DFT results

Formula  Space group  System  Functional  Remark  Result
monoclinic K2Na2Ag2SbBi  #6  -  BEEF-vdW  -  mean atomic volume 33 Å³ per atom
trigonal AsSeCl  #156  -  r2SCAN+D3(BJ)  -  hole effective mass (harmonic mean over directions) 0.854 mₑ; Hill-averaged shear modulus GH 18.69 GPa; modulus of elasticity (Hill average) 46.79 GPa; elastic constant C11 91.89 GPa; elastic constant C12 26.07 GPa; elastic constant C13 12.45 GPa
FeAlGe  P4/nmm  (001) surface, 21.9 Å film  AM05  doubtful: it includes the strain energy of another functional's geometry  surface formation energy 1.5 J/m2
Ca2Pd2Ag  Immm  (100) surface, 8.9 Å film  OFR2  -  near-Fermi-level density of states (DOS, window half-width ≈ 0.2 eV) 0.314 states/eV per atom
rhombohedral Hf3TiVN5  #160  neutral vanadium on the Ti site, 40-atom host supercell  PBEsol  doubtful: the cells may differ in a second way, such as a distortion that only some of them made, so their differences needn't come from the stated change  near-Fermi-level density of states (DOS, window half-width ≈ 0.4 eV) 0.400 states/eV per atom
rhombohedral Mg3CdZn2S6  #160  P at the S position (PS) (site 5 of 6), 1 out of 18  r²SCAN  -  unit-cell parameter a 3.951 angstrom; c lattice constant 58.78 angstrom; doped-site bond distance d_avg, averaged over the 4 nearest neighbours 2.441 angstrom; atomic volume change ΔΩ/Ω0 0.066 %
LiFeO3  R-3  neutral H interstitial, 40-atom cell  TASK  -  cell spin magnetic moment 1 μB; largest single-site spin moment (m_max) 3.219 μB
monoclinic NiPS  #14  -  r²SCAN  -  unit-cell parameter a 5.698 angstrom; lattice parameter b 5.512 angstrom; c lattice constant 5.694 angstrom; density 4.654 g/cm^3; mean distance to the closest neighbouring atom 2.184 angstrom; β angle of the conventional unit cell 103.8 deg
monoclinic ordered SiS0.5Se1.5  #8  As at the Se position (AsSe) (site 3 of 3), 1 out of 18  HSE06+D3  -  unit-cell parameter a 11.97 angstrom; lattice parameter b 5.773 angstrom; c lattice constant 5.738 angstrom; doped-site bond distance d_avg, averaged over the 2 nearest neighbours 2.351 angstrom; atomic volume change ΔΩ/Ω0 -0.320 %
rhombohedral ordered AlP0.2Sb0.8  #160  (11-20)-oriented surface, thickness t = 4.3 Å  HISS  doubtful: it includes the strain energy of another functional's geometry  surface formation energy 0.5 J/m2
hexagonal Pd3Au3Ag  #176  (10-10)-oriented surface, thickness t = 12.9 Å  HSE06  -  near-Fermi-level density of states (DOS, window half-width ≈ 0.2 eV) 0.255 states/eV per atom
Mo2Se3Te  R3m  neutral Se vacancy (site 3 of 3), 24-atom cell, from the pure elements  MACE-MPA-0 (machine-learned potential)  doubtful: it includes the strain energy of another functional's geometry  defect formation energy 2.6 eV
hexagonal NbW3S6Se2  #187  neutral vacancy on the Se sublattice (VSe), relative to the pure elements, supercell of 36 atoms  rVV10  -  defect formation energy 1.9 eV
monoclinic PbHfO3  #12  (110)-oriented surface, thickness t = 14.9 Å  HSE06  -  conduction band minimum below the vacuum level 2.0 eV
SrAg3Se3  R-3  neutral Sr interstitial, 28-atom cell  r²SCAN  -  near-Fermi-level density of states (DOS, window half-width ≈ 0.4 eV) 0.458 states/eV per atom
monoclinic Cu2CdSiS2Te2  #5  As at the Te position (AsTe), 1 out of 8  r²SCAN  -  energy of substitution 0.7 eV